Calculated properties

* MgSnO3 (Amm2): B3LYP theoretical VBM–CBM gap 3.40 eV [observed: MgSnO3 (phase not stated): optical gap 3.38 eV (film, direct allowed, spray-deposited from 1:1 Mg:Sn solution, annealed at 500 C, Tauc plot)]
* CSi2 (P2/m, #10): HSE06 hybrid DFT theoretical VBM–CBM gap 0.00 eV
* BaAlCu2 (R3m): HSE06 hybrid DFT theoretical VBM–CBM gap 0.00 eV
* wurtzite CdS, +1% biaxial strain in the (11-20) plane: HSE06 hybrid DFT theoretical VBM–CBM gap 2.07 eV [observed: unstrained CdS (P63mc): band gap 2.42 eV (bulk)]
* Pd2AuZn3 (P4/mmm, #123), +0.5% biaxial strain in the (001) plane: DFT (PBEsol) theoretical VBM–CBM gap 0.00 eV
* ordered PtS1.5Te0.5 (P3m1, #156), +1.5% biaxial strain in the (0001) plane: DFT-LDA theoretical VBM–CBM gap 0.00 eV
* Al4P2AsSb (Amm2, #38), +0.75% biaxial strain in the (001) plane: N12 theoretical VBM–CBM gap 0.53 eV
* ordered Ga0.5Al0.5N (P4/nmm, #129): DD-PBE0 theoretical VBM–CBM gap 3.34 eV